Q: What does SCAN give for PtAu in P4/mmm, No. 123?
A: The mixing enthalpy (reference states: Au and Pt, both in space group Fm-3m) is 102.5 meV/atom.

Q: What does DFT-PBEsol give for the CSi2 (11-20) surface in P3m1, No. 156 (6.4 Å film)?
A: The E_vac − E_VBM is 4.96 eV.

Q: What does GFN1-xTB (tight binding) give for PbSi3Ge4 in P-4m2, No. 115?
A: The density of states within about 0.4 eV of the Fermi energy is 0.113 states/eV per atom.

Task: estimate the DFT-PBEsol result for the (001) surface of NiFe in C2/m (8.5 Å film).
Answer: magnetic moment per atom 1.70 μB/atom

Q: What does revPBE give for neutral Se_S (site 1 of 3) in a sheet of ordered SnS1.5Se0.5 (36-atom cell)?
A: The CBM depth below vacuum is 5.08 eV.

Task: estimate the DFT-PBE result for Li2NaAgS2 in P-4m2, No. 115.
Answer: D_calc 3.061 g cm⁻³, average distance from each atom to its closest neighbor 2.633 Å, avg. distance from Ag to its 4 NNs 2.618 Å and avg. distance from Na to its 4 NNs 2.663 Å

Q: What does DFT-PBE give for the LuGaO3 (11-20) surface in R3c, No. 161 (5.4 Å film)?
A: The CBM depth below vacuum is 3.76 eV.

Task: estimate the DFT-PBE result for Sb_Si (site 4 of 5) in TiSiC2 in Cm, No. 8 (20% Sb) (remark: doubtful: the moment doesn't fit the electron count, so bands are partly filled on this k-mesh).
Answer: total spin magnetic moment of the cell 0.759 Bohr magnetons and largest single-site spin moment (m_max) 0.145 Bohr magnetons

Task: estimate the DFT (LDA) result for Ni6CuAgAl8 in Cmmm.
Answer: atomic volume 11.9 Å^3/atom

Q: What does PBE+D3(BJ) give for GaSBr in Pmmn, No. 59?
A: The theoretical largest spacing between adjacent energy levels near the Fermi level is 1.392 eV and the theoretical HOMO-LUMO energy gap ΔEHL is 1.392 eV.

Q: What does MACE-MPA-0 (machine-learned potential) give for Ba2SrSn3O9 in P-3m1, No. 164?
A: The GH is 83.12 GPa, the VRH Young's modulus is 206.8 GPa, the highest zone-center phonon frequency of the computed cell is 710.3 cm⁻¹, the energy of mixing ΔE_mix (reference states: BaSnO3 and SrSnO3, both in space group Pm-3m) is 1.736 meV/atom, the Poisson's ratio (Hill) is 0.244 and the longitudinal wave speed cL in a polycrystal is 6.083 km/s.

Q: What does DFT-PBEsol give for neutral v_O (site 4 of 4) in Mg5ZnO6 in Cmmm, No. 65 (24-atom cell, from the pure elements)?
A: The formation energy is 5.66 eV.